First-principles data

With PBEsol, we obtain for a tantalum substitutional on molybdenum (Ta_Mo) in MoWO₆ (P4cc, tetragonal) (1-in-4 replacement) (remark: doubtful) a relative variation of the volume per atom of 4.733 %.